Computed values

With HISS, we obtain for Ga2AlB2N5 [Imm2, No. 44] (pressure: 6 GPa) a theoretical electronic band gap of 4.93 eV.
With DFT-HSE06, we obtain for ordered Sc0.5Al0.5N [R3m, No. 160] ((0001) in-plane biaxial strain of +3%) a theoretical minimum direct band gap of 4.242 eV.
With MACE-MPA-0 (machine-learned potential), we obtain for CaScCu2Sn2 [P-3m1, No. 164] a bulk modulus B of 57 GPa.
Calculations on silicon disulfide [P4_2/nmc, No. 137] with HSE06+D3(BJ) yield a theoretical electronic band gap of 2.61 eV.
With DFT-PBEsol, we obtain for Na2HgSnSSe3 [Cm] a V/N of 29.3 Å³/atom.
With PET-OMat-S (machine-learned potential), we obtain for CeCuGe [P63/mmc] (+1.6% biaxial strain in the (0001) plane, other dimensions held) an elastic strain energy of 6.058 meV atom⁻¹ and a ⟨σ∥⟩ (tension positive) of 2.856 GPa.
Calculations on ZnN6 [P2_1/c, No. 14] with GAM yield a theoretical electronic band gap of 3.69 eV.
With DFT-r2SCAN, we obtain for NaFeO6I [P312, No. 149] (remark: doubtful) an average electron effective mass of 4.12 m_e.
Calculations on chromium monocarbide [Fm-3m, No. 225] (ε_biax = +1.6% in the (110) plane, all other strains zero) with PET-OMat-S (machine-learned potential) yield a lowest Γ-point phonon frequency excluding acoustic modes (imaginary reported as negative) of 352.6 cm⁻¹.
Calculations on YBiO2I2 [P4mm, No. 99] ((001) in-plane biaxial strain of +1%) with r²SCAN+D3(BJ) yield an elastic strain energy of 2.066 meV atom⁻¹ and a ⟨σ∥⟩ (tension positive) of 1.366 GPa.
Calculations on ScVO4 [Cmcm] with PET-OMAD-S+D3(BJ) (machine-learned potential) yield a shear modulus (VRH average) of 49.73 GPa, a Young's modulus (Voigt–Reuss–Hill average) of 125.7 GPa, a ΔE relative to I41/amd of 33.86 meV atom⁻¹, a Poisson's ratio νH in the Hill approximation of 0.264, a polycrystalline longitudinal elastic wave velocity vl of 6.652 km s⁻¹ and a polycrystalline shear wave velocity of 3.766 km s⁻¹.
Calculations on WNi2 [P6/mmm, No. 191] with DFT-r2SCAN yield a bulk modulus B of 275 GPa.